VPt<sub>5</sub> (space group P4/mmm, tetragonal) by GGA-PBEsol → density of states within about 0.2 eV of the Fermi level 1.165 states/eV per atom
ordered WS<sub>0.5</sub>Se<sub>1.5</sub> (space group P3m1, trigonal) by GFN1-xTB (tight binding) → shear modulus (Hill average) 40.09 GPa, Young's modulus (Hill average) 97.30 GPa, elastic constant C11 189.5 GPa, elastic constant C12 26.57 GPa, elastic constant C13 12.27 GPa